Computed values

With optB86b-vdW, we obtain for a sheet of LaI3 (Cmcm) (3 layers) an electron affinity of 4.09 eV.
With r²SCAN, we obtain for a thin (100)-oriented layer of VNa$_{2}$KO$_{4}$ (thickness t ≈ 14 Å (ordered-cell indices), S substitution at the outermost O sites) an electron affinity of 4.30 eV.
Calculations on Zn$_{2}$MgO$_{3}$(11$\bar{2}$0) surface (P$\bar{3}$m1) (thickness t = 9.0 Å) with AM05 yield an electron affinity of 3.69 eV.
Calculations on the (10-10) surface of LiTl2TiCl6 (P-3m1) (17.8 Å film) with r²SCAN yield an electron affinity of 4.03 eV.
With HSE, we obtain for ordered Ga$_{0.5}$Al$_{0.5}$P(11$\bar{2}$0) surface (R$\bar{3}$m) (thickness t = 3.8 Å) an electron affinity of 4.22 eV.
Calculations on a 2D form of ordered InTe$_{0.75}$S$_{0.25}$ with GGA-PBEsol (remark: doubtful) yield an electron affinity of 4.31 eV.
With optPBE-vdW, we obtain for ordered Hg$_{0.2}$Zn$_{0.8}$S$_{0.6}$Te$_{0.4}$(010) surface (Cm) (thickness t = 4.1 Å) an electron affinity of 3.65 eV.
Calculations on SnPb$_{2}$S$_{3}$(010) surface (Pmmn) (thickness t = 12.4 Å) with HISS yield an electron affinity of 2.82 eV.
Calculations on ordered CsCl$_{0.75}$Br$_{0.25}$(100) surface (I4/mmm) (thickness t = 10.5 Å) with GGA-PBEsol yield an electron affinity of 1.18 eV.
With HISS, we obtain for rubidium hexafluorobismuthate(11$\bar{2}$0) surface (R$\bar{3}$) (thickness t = 3.9 Å) an electron affinity of 5.55 eV.
Calculations on orthorhombic ytterbium trifluoride(010) surface (thickness t = 16.9 Å) with SCAN+rVV10 (remark: 4f levels left out) yield an electron affinity of 1.66 eV.
With LDA, we obtain for the (110) surface of InGa2Sb3 (Cmc21) (8.6 Å film) an electron affinity of 3.91 eV.
With r²SCAN, we obtain for ordered Mg$_{0.25}$Cd$_{0.75}$Te(010) surface (Cm) (thickness t = 4.6 Å) an electron affinity of 3.08 eV.
With HSE, we obtain for HgAg$_{2}$GeSe$_{4}$(100) surface (I$\bar{4}$2m) (thickness t = 8.8 Å) an electron affinity of 5.12 eV.
With HSEsol, we obtain for a 2D form of SnFBr (P2$_{1}$/m) (number of layers: 3) an electron affinity of 2.02 eV.
Calculations on a 2D form of PbInClI$_{2}$ (Cmcm) (number of layers: 3) with r2SCAN+rVV10 yield an electron affinity of 3.23 eV.
With r²SCAN, we obtain for the (001) surface of Li2WO4-IV (C2/c) (12.5 Å film) an electron affinity of 3.18 eV.
Calculations on a sheet of CaPS3 (R-3) (2 layers) with rVV10 yield an electron affinity of 4.19 eV.
With HISS, we obtain for AgLiC$_{2}$(11$\bar{2}$0) surface (P$\bar{6}$m2) (thickness t = 7.5 Å) an electron affinity of 5.37 eV.
Calculations on the (110) surface of Na4InBr5 (I4/m) (13.5 Å film) with HISS+SOC yield an electron affinity of 1.42 eV.
With HSE12, we obtain for a thin (110)-oriented layer of In$_{2}$Cs$_{2}$As$_{2}$S (thickness ≈ 12 Å, indices referred to the ordered cell) an electron affinity of 1.94 eV.
Calculations on the (110) surface of K2PdF4 (C2/m) (5.0 Å film) with LDA yield an electron affinity of 2.60 eV.
With HSEsol, we obtain for Hg$_{3}$STe$_{2}$(010) surface (Imm2) (thickness t = 13.4 Å) an electron affinity of 4.61 eV.
With r2SCAN+D3(BJ), we obtain for a 2D form of CuP$_{2}$BiSe$_{6}$ (R$\bar{3}$) (1-layer-thick film) (remark: doubtful) an electron affinity of 4.23 eV.
Calculations on the (100) surface of YbVO4 (I41/amd) (3.5 Å film) with GGA-PBEsol (remark: 4f levels left out) yield an electron affinity of 3.89 eV.
With BEEF-vdW, we obtain for a 2D form of ordered WS$_{1.5}$Te$_{0.5}$ (C2/m) (1-layer-thick film) (remark: doubtful) an electron affinity of 4.52 eV.
With GGA-PBEsol, we obtain for the (010) surface of Pb2CdS2Se (P1) (4.2 Å film) an electron affinity of 3.49 eV.
With GGA-PBEsol, we obtain for Bi$_{2}$Ge$_{2}$O$_{7}$(110) surface (C2/m) (thickness t = 5.7 Å) an electron affinity of 3.84 eV.
With GGA-PBEsol, we obtain for TlHBr$_{2}$(100) surface (I4/mcm) (thickness t = 7.3 Å) an electron affinity of 3.35 eV.
Calculations on a thin (010)-oriented layer of ordered Mg$_{0.5}$Hg$_{0.5}$S (thickness ≈ 9 Å, indices referred to the ordered cell) with r²SCAN yield an electron affinity of 4.27 eV.
With PBE0@PBE, we obtain for ordered Ga$_{0.75}$Al$_{0.25}$As(11$\bar{2}$0) surface (P3m1) (thickness t = 6.0 Å) an electron affinity of 3.91 eV.
Calculations on Pb$_{6}$Se$_{5}$Te(010) surface (C2/m) (thickness t = 13.1 Å) with GAM yield an electron affinity of 3.51 eV.